Computed values

Th2Si3S [Cmcm] by DFT-LDA → calculated density 7.62 g/cc, ΔE vs. competing phases 76 meV atom⁻¹, density of states at the Fermi energy 0.35 per eV per atom
Th2SiC(10-10) slab [#194] by r2SCAN meta-GGA (remark: perhaps lowered by a distortion) → surface energy per unit area 0.54 J/m²
UNa2SiO6 [#84] by r2SCAN meta-GGA → E_f -2.89 eV atom⁻¹
Hf13Ge2N12 [R-3m] by r2SCAN meta-GGA → shear modulus G 157 GPa, Young modulus 388 GPa